Simulation summary

When LaScP2 (R-3m, rhombohedral) is calculated with r²SCAN, the ΔHf is -1.70 eV per atom. When Zr4NiIn (P4/mcc) (at 6 GPa) is calculated with WC+SOC, the mean density of states in a window of roughly ±0.4 eV centred on EF is 1.326 states/eV per atom.